Calculated properties

iridium oxide (IrO₂) (P4₂/mnm), rhenium incorporated on the iridium sublattice (Re(Ir)), site fraction 1/8 / LAK / density of states within about 0.4 eV of the Fermi level 0.392 states/eV per atom / spin polarisation near the Fermi level 10.66 % / largest spin moment on one atom 1.628 μB
In2GeSiO7 (Cm), Sn substituting for In, 1 in 6 / DFT (r2SCAN) / lattice constant a 6.771 Å / lattice constant b 8.716 Å / lattice constant c 4.814 Å / mean distance from the doped site to its 6 nearest neighbours 2.087 Å / change in volume per atom 0.956 %
zirconium boride (Zr₃B₄) (Immm) / DFT (r2SCAN) / energy of formation -0.88 eV/atom
Y-Pt-Zn-Al compound YPtZnAl₂ (I4mm) / r2SCAN+SOC / volume 18.4 Å³/atom
Mg-Pd-Ga compound Mg₂PdGa₈ (P4/mmm), neutral palladium-on-magnesium antisite (Pd(Mg)), 33 atoms per supercell, pure elements as reference / DFT-PBEsol / defect formation energy -0.33 eV
NiRh2O4 (I41/amd), N substituting for O, 1 in 16 / hybrid DFT (HSE06) / density of states within about 0.4 eV of the Fermi level 0.023 states/eV per atom / spin polarisation near the Fermi level -49.65 % / net spin moment of the cell 9 μB / largest spin moment on one atom 1.792 μB
gold tin antimonide (Au₂SnSb₂) (R3̄m) / DFT-PBEsol / lowest optical phonon at the zone centre (negative if imaginary) 52.13 cm⁻¹
Sc2Sb2S3Se3 (R3m), Cl substituting for S (site 1 of 3), 1 in 12 / PET-MAD-S 1.6+D3(BJ) (machine-learned potential) / substitution energy -0.76 eV
Zn8S5SeTe2 (P3m1), neutral Se-on-S antisite (site 2 of 5), 48-atom cell, from the pure elements / DFT-PBEsol / defect formation energy 0.23 eV
PtPdCu6 (P4/mmm), neutral Pd vacancy, 32-atom cell / hybrid DFT (HSE06) / density of states within about 0.4 eV of the Fermi level 0.242 states/eV per atom
iron hafnium silicide (Fe₂Hf₃Si₄) (C2/m) / DFT-PBEsol / bulk modulus 179 GPa
Fe3Co2Pt4Ni (Pmm2), (110) surface, 4.3 Å film / HSE12s / density of states within about 0.2 eV of the Fermi level 0.317 states/eV per atom / spin polarisation near the Fermi level 0.25 % / largest spin moment on one atom 3.632 μB
SnGe₃Si₁₀ (R3m), indium incorporated on the silicon sublattice (In(Si)) (site 7 of 10), site fraction 1/30 / hybrid DFT (HSE06) / substitution energy 1.12 eV
Ir8Rh2Co (C2/m) / PET-OMat-S (machine-learned potential) / energy of formation -0.01 eV/atom
strontium iron cobalt silicide (SrFeCoSi₂) (I4̄m2), (100) slab, slab thickness = 7.9 Å / HISS (remark: doubtful) / work function 3.76 eV
W3Rh5 (Amm2) / DFT-PBEsol / density of states within about 0.4 eV of the Fermi level 0.746 states/eV per atom